First-principles data

crystal & theory & d$_{TS}$(Al-C), breaking bond [Å] & absolute value of the transition-state imaginary frequency, frozen slab [cm-1] & Q$_{ads}$^TS (Bader, net) [e] & E$_{ZPE}$(TS) − E$_{ZPE}$(IS) [eV] \\
\hline
reaction AlCpCl2* → AlCl2* + (Cp)* on Al-terminated Ni2Al3(10-11) & rev-vdW-DF2 & 2.55 & 35 & -2.51 & -0.07 \\
reaction Al(CH3)2(Cp)* → Al(CH3)2* + (Cp)* on Al/Cu-terminated η2-CuAl(001) (axes b < c < a) & rev-vdW-DF2 & 3.32 & 49 & -1.41 & -0.04 \\